Formula  Space group  lab value  Functional  Remark  Result
Pt$_{2}$KCsTe$_{4}$  Cm, monoclinic  -  r2SCAN+rVV10  -  E$_{form}$ -0.7 eV atom⁻¹
CuPtLa  P6$_{3}$/mmc, hexagonal  -  GGA-PBEsol  -  calculated band gap E$_{g}$ 0.0 eV
Th2NiC3  Immm  -  r2SCAN meta-GGA  -  volumetric mass density 10.14 g/cm3; cohesive energy (E$_{coh}$) 6.70 eV atom⁻¹; density of states at the Fermi energy 0.53 per eV per atom
2H-TaNaS$_{2}$  -  -  r2SCAN meta-GGA  -  shear elastic modulus 57 GPa; Young modulus 141 GPa
RbCuSe  Cmcm  -  r2SCAN meta-GGA  -  volume per atom 31 Å³ per atom
CdSc(CO3)2  R-3  -  r2SCAN meta-GGA  -  volumetric mass density 3.68 g/cm3; cohesive energy (E$_{coh}$) 5.61 eV atom⁻¹
MoFe$_{4}$Li$_{4}$O$_{10}$  C2/m, monoclinic  -  r2SCAN+U  -  volumetric mass density 4.57 g/cm3; energy above the lowest-energy combination of other phases 56 meV per atom
antiperovskite BiCa$_{3}$N  -  -  r2SCAN meta-GGA  -  bulk modulus K 59 GPa
ScBe$_{2}$F$_{7}$  C2/m, monoclinic  -  r2SCAN meta-GGA  -  volumetric mass density 1.94 g/cm3; energy above the lowest-energy combination of other phases 43 meV per atom; cohesive energy (E$_{coh}$) 5.54 eV atom⁻¹
silicon arsenide  P$\bar{3}$m1, trigonal  SiAs (C2/m): density 3.76 g/cm³  r2SCAN+rVV10  -  volumetric mass density 3.73 g/cm3; energy above the lowest-energy combination of other phases 19 meV per atom; cohesive energy (E$_{coh}$) 4.03 eV atom⁻¹
Al$_{2}$Tm$_{5}$Ge  Fmmm, orthorhombic  -  r2SCAN meta-GGA  4f moments left out  magnetization M 0.0 μB/atom
Al$_{2}$Cs$_{2}$As$_{2}$O$_{7}$  Imm2, orthorhombic  -  HSE06 hybrid DFT  -  calculated band gap E$_{g}$ 4.8 eV